With PET-OMat-S (machine-learned potential), we obtain for MgHfZn in #107 an incompressibility of 72 GPa.
With r²SCAN, we obtain for triclinic Al2MgSeSTe2 in P1 (remark: without LO-TO splitting) an ω$_{max}$(Γ) of 404 cm-1.
With GGA-PBEsol, we obtain for LiYC in #216 a volume per atom of 14.9 Å3/atom.
With vdW-DF3-opt2, we obtain for CaHOF in #160 a minimum optical phonon frequency ω$_{min}$ at the Γ point (imaginary modes negative) of 237.5 cm-1.
With LDA, we obtain for KBrCl$_2$ in #166 a minimum optical phonon frequency ω$_{min}$ at the Γ point (imaginary modes negative) of 67.72 cm-1, a relative permittivity ε$_r$ (electronic contribution, averaged over directions) of 3.780, a direction-averaged n(0) of 1.944 and a n$_e$ − n$_o$ of 0.663.
Calculations on B$_4$PAsSb$_2$ in #160 with PET-OMAD-S+D3(BJ) (machine-learned potential) yield a C$_{44}$ of 80.72 GPa, a Poisson's ratio (Voigt–Reuss–Hill average) of 0.222, a Vickers hardness predicted by an empirical model of 13.06 GPa, a longitudinal wave speed c$_L$ in a polycrystal of 6.615 km s⁻¹, an aggregate shear-wave velocity V$_S$ of 3.956 km s⁻¹ and a θ$_D$ from elastic constants of 531.5 K.
Calculations on In2Al2NP3 in Pmm2 (-3% uniaxial strain along [010]) with GGA-PBEsol yield a ΔE vs. the undeformed cell of 7.526 meV/atom and a uniaxial stress (tension positive) of -4.081 GPa.
Calculations on CdSn$_3$Se$_4$ in #123 with TM yield a density of electronic states g(E) within roughly 0.2 eV on either side of the Fermi level of 0.090 states/eV per atom.
With GGA-PBEsol, we obtain for Sr2Ca2Pb2P2BiSb in Cm a theoretical E$_g$^dir of 0.441 eV.
Calculations on pyrite-type CdO$_2$ (-3.6% isotropic strain within the (110) plane) with r²SCAN yield a minimum optical phonon frequency ω$_{min}$ at the Γ point (imaginary modes negative) of 70.12 cm-1, a relative permittivity ε$_r$ (electronic contribution, averaged over directions) of 3.909 and a direction-averaged n(0) of 1.977.
Calculations on MnNi$_2$Zn$_4$ in #166 with LDA yield a density of electronic states g(E) within roughly 0.2 eV on either side of the Fermi level of 0.554 states/eV per atom, a spin polarization near the Fermi level of -23.65 % and a maximum local spin moment of 3.175 Bohr magnetons.
Calculations on CsTlK2I4 in P2/m with r²SCAN yield an electron effective mass of 0.59 mₑ.